First-principles data

r2SCAN predicts that the sodium tantalum nitride NaTaN2 (space group I-42d) has a hole effective mass (harmonic mean over directions) of 1.449 m_e.